Calculated properties

We ran HSE on F substituting for O (FO) in C-type Y2O3 (charge 0, spin 1/2, about C1 symmetry, nucleus: Y with 6 O at 2.28 to 2.34 Å, 3.71 Å from the atom with the most spin) (remark: hardly checked against measurements for such a metal; this charge is never the stable one; the orbital term is left out, and may be large; the isotropic part lacks core polarization) and found that its A_iso(⁸⁹Y) is -26.2 MHz and its ⁸⁹Y dipolar hyperfine coupling constant T (A∥ = A_iso + 2T) is -1.40 MHz.